Simulation summary

crystal; space group; case; theory; remark; total spin moment per cell [Bohr magnetons]; largest local spin magnetic moment μ_spin [Bohr magnetons]
As1 In1 S4; I-4; In-site Zn, 1 of 5 replaced; vdW-DF-C09; doubtful: the moment doesn't fit the electron count, so bands are partly filled on this k-mesh; 0.671; 0.075